Within r2SCAN ΔSCF on r2SCAN+rVV10 geometries, a Si atom (bonded to 2 N and 2 C) of intact adsorbed SiMe2(NMe2)2 on Ir(111), with a quarter layer of O in fcc hollows (2×2) (coverage 0.98 per nm²) (remark: not checked against measurements; the hole is probably overscreened in this small cell) is found to have a core-level Si 2p3/2 binding-energy shift (relative to Si bonded to 2 N and 2 C in gaseous SiMe2(NMe2)2, after adding the adsorbate-free surface's work function) of 0.71 eV and a final-state (screening) part of the Si 2p3/2 shift (relative to Si bonded to 2 N and 2 C in gaseous SiMe2(NMe2)2, after adding the adsorbate-free surface's work function) of -1.66 eV.
Within r2SCAN+rVV10, the reaction Hf(NMe2)4 → Hf(NMe2)3* + NMe2* (Hf(NMe2)4 = tetrakis(dimethylamido)hafnium) at a full inhibitor layer of aniline (bound by aniline + OH* → C6H6N* + H2O; 4.2 per nm²), less one molecule per cell, on OH-covered Cu₂O(100) (5.6 bridging OH per nm²), a model for native Cu oxide (1.43 nm² of surface per supercell) is found to have a Bader charge of the reacting Cu atom at the transition state of 0.62 e, a Bader charge of the reacting O atom at the transition state of -1.31 e, a Bader charge of the reacting Hf atom at the transition state of 2.47 e and a Bader charge of the reacting N atom at the transition state of -1.16 e.
The initial uptake of (1,3-cyclohexadiene)(p-cymene)ruthenium after the inhibitor (dimethylamino)trimethylsilane (100 Pa; a full layer wherever it stays) on pristine Ru(0001) against a methylated amorphous SiO₂ model of SiOCH bearing 2.8 Si-CH₃ and 1.4 OH groups per nm² (gas-phase precursor at a pressure of 10 Pa) was studied in transition-state theory on optB88-vdW//r2SCAN+rVV10 (no better than guessing on published processes) (remark: r2SCAN+rVV10 missed its lab check on sticking probabilities; first steps on ideal surfaces, not a film's selectivity; one patch of a glass that a learned potential made; the slab may have a lower form; this approach missed its lab check on selectivity; uptake on Ru(0001) is rough; uptake on SiOCH is rough), where its log10 of the uptake rate on Ru(0001) over that on SiOCH (150 °C) equals -3.2.
Within RPBE-D3//r2SCAN+rVV10, SiCl₄(ads) on bare monoclinic-phase HfO₂(1̄11) (coverage 0.76 per nm², reacted: split into SiCl3 (on Hf and O) and Cl (on Hf), 1 Si-Cl bond opened) (remark: not checked against measurements; other products may be lower) is found to have a reactive adsorption energy from the gas (negative if exothermic) of -2.16 eV.
The reaction [C2H3O2]* + Ru(dmbd)(CO)3 → [C2H3O2]Ru(dmbd)(CO)2* + CO (Ru(dmbd)(CO)3 = tricarbonyl(2,3-dimethylbutadiene)ruthenium) at a full inhibitor layer of acetic acid (bound by AcOH → C2H3O2* + ½ H2; 6.7 per nm²) on clean copper (111) surface (1.48 nm² of surface per supercell) was studied in r2SCAN+rVV10 (remark: not checked against measurements; an unconfirmed saddle), where its transition-state energy (relative to the separated reactants) equals 1.52 eV and its activation barrier (from the adsorbed state) equals 1.96 eV.
Within harmonic transition-state theory on optB88-vdW//rev-vdW-DF2, the reaction Ru(acac)2(CO)2* → Ru(acac)2(CO)* + CO* on Ru(0001) (acac: acetylacetonate) (remark: the same calculation in rev-vdW-DF2 missed its lab check on barriers) is found to have a log10 of the forward rate constant in s⁻¹ (200 °C) of 12.2, a log10 of the forward rate constant in s⁻¹ (300 °C) of 12.3, a log10 of the forward rate constant in s⁻¹ (400 °C) of 12.4, a log10 of the backward rate constant in s⁻¹ (300 °C, per site at unit coverages) of -0.5 and a log10 of the reaction probability per collision from the gas (300 °C) of 0.0.
Within HSE06, HfNi₃ in #166 (structure optimized with r2SCAN) is found to have a ballistic conductance per area (across the (0001) plane) of 0.300 ×10¹⁵ S/m², a ballistic conductance per area (across the (10-10) plane) of 0.178 ×10¹⁵ S/m², a ballistic conductance per area (across the (11-20) plane) of 0.173 ×10¹⁵ S/m² and a ballistic conductance per area (across the (10-11) plane) of 0.186 ×10¹⁵ S/m².
Within r2SCAN, F migration by the vacancy mechanism in α-Al2O3 in R-3c (path: the lowest for long-range travel, on O's site, paired with a vacancy of O, charge +3) (remark: the pair may not be bound; a rival form or path lies close; not checked against measurements) is found to have a migration barrier at a hydrostatic volume change of -1.5% of 1.602 eV, a migration barrier at a hydrostatic volume change of +1.5% of 1.504 eV, a migration barrier at -2% biaxial strain in the (001) plane of 1.708 eV, a migration barrier at +2% biaxial strain in the (001) plane of 1.385 eV, a migration barrier at -1% strain under uniaxial stress along [100] in the most favourable orientation of 1.562 eV and a migration barrier at +1% strain under uniaxial stress along [100] in the most favourable orientation of 1.516 eV.
Within r2SCAN+rVV10, a single Al adatom on monolayer MoS2 under 1.5% of biaxial tension (remark: this method missed its lab check on barriers; may depend on the cell and k-mesh) is found to have a hopping diffusion barrier in the easiest direction of 0.278 eV.
Within PBEsol ΔSCF on r2SCAN+rVV10 geometries, an F atom (bonded to Si of the surface; F-surface Si 1.64 Å) of reacted F2 (split into 2 × F (on Si)) on 2×1-reconstructed Si(100) slab with both atoms of every dimer singly Cl-terminated (areal coverage of 0.85 per square nanometer) (remark: not checked against measurements; other products may be lower) is found to have a core-level F 1s binding-energy shift (relative to F bonded to F in gaseous F2) of -5.17 eV.
Within r2SCAN-D4//ωB97X-D3(BJ), the reaction NO₂(g) + e⁻ → NO⁺(g) + O⁻(g) + e⁻ (remark: not checked against measurements) is found to have a thermochemical threshold energy at 0 K of 11.71 eV.
A C atom (bonded to O and Mo, and to 2 Ru of the surface) of intact adsorbed Mo(CO)6 on clean RuAl(110) (areal coverage of 1.00 per square nanometer) was studied in RPBE ΔSCF on r2SCAN+rVV10 geometries (remark: its lab check passed, but had no case like this; at best metastable, as a reacted form is lower), where its core-level C 1s binding energy (from the Fermi level, calibrated to one measured line) equals 285.41 eV.
Within r2SCAN on r2SCAN+rVV10 geometries, the Nb-on-Ta substitutional defect at the 180° ferroelectric domain wall parallel to (112̄0) in R3c LiTaO₃ (Y-wall, charge state 0, defect site (0.5, 0.5, 0.5) in rhombohedral coordinates of the non-polar reference structure, 81 Å² wall area per defect) (remark: not checked against measurements) is found to have a barrier for the wall to step through the defect (easier direction) of 0.139 eV, a barrier for the wall to step through the defect (harder direction) of 0.139 eV, a highest overall climb for the wall to pass the defect (easier direction) of 0.171 eV, a highest overall climb for the wall to pass the defect (harder direction) of 0.172 eV and a barrier for the same area of wall without the defect of 0.116 eV.
Within HSE06 ΔSCF on r2SCAN geometries, an O atom (neighbours Zn at 2.04 Å (which has 4 O), Zn at 2.08 Å (4 O), In at 2.19 Å (4 O), In at 2.20 Å (6 O); 2.49 Å from the defect) at an O vacancy (charge +2; the missing O was bonded to 4 In; nearest metals In at 2.4 Å, In at 2.4 Å, In at 2.5 Å, In at 2.7 Å and Zn at 3.0 Å) in amorphous In-Zn mixed oxide with a molar In-to-Zn ratio of 1:2 (remark: not checked against measurements; a learned potential made the glass; the structure isn't a minimum in HSE06; without the cell's charged background, about 0.2 eV higher per unit of positive charge) is found to have a core-level O 1s binding-energy shift (relative to its element's mean in the defect-free film) of 0.26 eV.
the decomposition of chemisorbed or physisorbed AlH₂Cl to surface-bound AlHCl and H on Al/Ir-terminated IrAl(110) was studied in RPBE//rev-vdW-DF2, where its energy of the transition state relative to the gas-phase reactant equals -2.99 eV.
Within r2SCAN, slip along [010] on the (101) plane of PtGe in #62 (spacing of the two atomic layers either side of the cut: 1.60 Å, lattice constants in the order b < a < c) (remark: not checked against measurements) is found to have a unstable stacking fault energy (relaxed only along the normal) of 657 mJ/m², a fraction of the slip at the energy's maximum (relaxed only along the normal) of 0.5 and a greatest restoring stress (relaxed only along the normal) of 6.60 GPa.
gaseous MoOCl (name: chlorooxomolybdenum) was studied in PBE0-D3(BJ)//ωB97X-D3(BJ) (remark: the doublet is spin-contaminated, so the true gap may differ much), where its electronic energy of the doublet relative to the quartet equals 0.51 eV.
Within r2SCAN+rVV10, the etch step (*O)SiF3 + CF2(g) → SiF3-CF2-*O (CF2 inserting into the Si-O back bond; once the site has reacted with 1 HF) on α-quartz SiO2(0001) with 9.7 F per nm² (1.44 nm² cell) is found to have a change in the cell's outward dipole (at the transition state, from the surface before the step) of 0.21 e Å and a change in the cell's outward dipole (with the products adsorbed, from the surface before the step) of -0.13 e Å.
The reaction Si-CH3 + HF → Si-F + CH4 of one molecule with one Si-CH3 bond in methyl-terminated OSG (SiCOH) with Me/Si ≈ 0.67 (Si₂₇C₁₈O₄₅H₅₄ cell) (at one 1.83 Å Si–C linkage selected for a low-energy saddle point, target Si bonded to 3 O and 1 C, leaving C to 3 H and 1 Si, with Si–C–X angles of 109°, 110° and 113°) was studied in r2SCAN+rVV10 (remark: barely checked against measurements; the glass is a bond-switching model; probably about 0.2 eV too low, to judge by coupled cluster on molecules), where its transition-state energy (relative to the free gas and the empty glass) equals 1.32 eV and its activation barrier (from the molecule's lowest state beside the bond) equals 1.75 eV.
SrTiO₃ crystallized in a perovskite lattice (P1̄ structure, constrained to the SrVO₃ lattice in the (111) film plane) was studied in r2SCAN+rVV10 (remark: not checked against measurements), where its share of O in the valence band edge equals 0.97 and its share of Ti in the conduction band edge equals 0.93.
Sb_3 on clean TiN(100) (minimum-energy configuration found, non-reacted with the surface) was studied in r2SCAN+rVV10 (remark: this method missed its lab check), where its binding energy per atom against isolated adatoms (positive if bound) equals 0.14 eV, its energy to detach one atom as an isolated adatom equals 0.71 eV and its binding energy per atom against free atoms (positive if bound) equals 2.82 eV.
Within PW6B95-D3(BJ)//ωB97X-D3(BJ), the gas-phase reaction Si(CH3)3(N(CH3)2) + cyclo[CH2SiH2CH2SiH2] → Si(CH3)3(CH2SiH2CH2SiH2N(CH3)2) (second reactant: a molecular model of a carbosilane ring of two Si; surface modeled: a low-k organosilicate) (remark: not checked against measurements) is found to have an activation enthalpy at 298 K (from separated reactants, singlet path) of 128.2 kJ/mol.
a near-interface Si vacancy in HfO₂/Si(001) (on the Si side, 3.1 Å from interface 1 (HfO₂ on the top (001) face of Si), site with 4 Si nearest neighbors) was studied in HISS (remark: one site in one model; includes a wider rearrangement of the stack; the carrier is trapped on other atoms nearby; not converged with the cell's size; the same calculation in HSE06 missed its lab check), where its transition level above valence band of Si (+2/+1) equals 0.92 eV.
Within transition-state theory with Eckart tunneling on PW6B95-D3(BJ)//ωB97X-D3(BJ), the formation of GeCl and HCl from GeCl₂ and a free H atom via gas-phase abstraction (remark: overstated, as the saddle lies below the reactants; the pair may be trapped as a complex) is found to have a log10 of the rate constant in cm³ molecule⁻¹ s⁻¹ (100 °C, high-pressure limit) of -8.9, a log10 of the rate constant in cm³ molecule⁻¹ s⁻¹ (200 °C, high-pressure limit) of -9.1, a log10 of the rate constant in cm³ molecule⁻¹ s⁻¹ (300 °C, high-pressure limit) of -9.3 and a log10 of the rate constant in cm³ molecule⁻¹ s⁻¹ (400 °C, high-pressure limit) of -9.4.
Within optB88-vdW//rev-vdW-DF2, the reaction RhH(PF₃)₄(gas) + 1/3 Si₃H₈(gas) ⟶ RhSi(solid) + 4 PF₃(gas) + 11/6 H₂(gas) (remark: this method missed its lab check, putting depositions too far uphill) is found to have an electronic reaction energy of 0.15 eV, a reaction free energy with each gas at 1 bar (200 °C) of -3.14 eV, a reaction free energy with each gas at 1 bar (300 °C) of -3.76 eV and a reaction free energy with each gas at 1 bar (400 °C) of -4.37 eV.
Within ωB97M-V//ωB97X-D3(BJ), the unimolecular decomposition Si₃Cl₈⁻ → Cl⁻ + SiCl₃SiCl₂SiCl₂ in vacuum (parent molecule: octachlorotrisilane) (remark: not checked against measurements) is found to have a dissociation energy at 0 K of 2.60 eV.
A Ni dopant on a Ga site in hexagonal GaN (charge 0, spin 3/2, about C3v symmetry, nucleus: Ga with 4 N at 1.95 Å, 5.51 Å from the atom with the most spin, mean of 3 alike) was studied in HSE06 (remark: the isotropic part lacks core polarization), where its principal ⁶⁹Ga hyperfine value (smallest in size) equals -0.66 MHz, its principal ⁶⁹Ga hyperfine value (middle in size) equals -0.99 MHz and its principal ⁶⁹Ga hyperfine value (largest in size) equals -1.02 MHz.
Within r2SCAN, an In atom (bonded to 6 O; 3.67 Å from the defect) at interstitial H (charge -1; as H on metal; nearest metals In at 2.0 Å, In at 2.0 Å, Zn at 2.4 Å, Zn at 2.8 Å and In at 3.6 Å) in amorphous In-Ga-Zn oxide (In:Ga:Zn = 5:1:3) (remark: such values missed their lab check, which had only other elements; a learned potential made the glass; usually not the lowest form at this charge) is found to have a quadrupole coupling C_Q of ¹¹⁵In of -62 MHz and a field-gradient asymmetry η of 0.83.
Within PBE0-D3(BJ)//ωB97X-D3(BJ), the gas-phase dissociative ionization e⁻ + SiCl3(acac) → SiCl3⁺ + acac + 2 e⁻ (acac: acetylacetonato) (remark: not checked against measurements) is found to have a thermochemical threshold energy at 0 K of 11.93 eV.
Within RPBE, Y on Rh's site in Rh in Fm-3m (remark: the same calculation in PBEsol missed its lab check) is found to have an isotropic principal value of the elastic dipole (positive if it expands the crystal) of 15.2 eV.
A Ga atom (bonded to 4 O; 3.93 Å from the defect) (the lower in shift of 2 such) at an O vacancy holding one H (charge +1; as H on metal; the missing O was bonded to 3 In and 1 Ga; nearest metals Ga at 2.1 Å, In at 2.2 Å, In at 2.3 Å, In at 2.6 Å and Zn at 3.6 Å) in amorphous mixed oxide of indium, gallium and zinc in the atomic proportions 3:2:1 was studied in r2SCAN (remark: not checked against measurements; a learned potential made the glass; without the cell's charged background, about 0.2 eV higher per unit of positive charge; with the core hole its sign may differ), where its initial-state Ga 1s binding-energy shift (relative to its element's mean in the defect-free film) equals -0.08 eV and its initial-state Ga 1s binding-energy shift (relative to the same atom without the defect) equals -0.05 eV.
Within r2SCAN-D4/SMD//B3LYP-D4, hydrolysis of the Sn–O bond in the SnO₂ cluster model Sn(OH)₃-OSn(OH)₃ by H2O in aqueous solution (hydrolyzed in pure water, 3 more waters included explicitly) (remark: this method missed its lab check; includes the metal's uptake of water; the metal may hold too few waters; forms with a further bridge, which can be much lower, were left out) is found to have a Gibbs energy of the reactant complex relative to the separated reactants (25 °C) of -87.7 kJ/mol, a Gibbs energy of the transition state relative to the separated reactants (Sn-O breaks, 25 °C) of -43.4 kJ/mol and a Gibbs energy of the product complex relative to the separated reactants (25 °C) of -49.1 kJ/mol.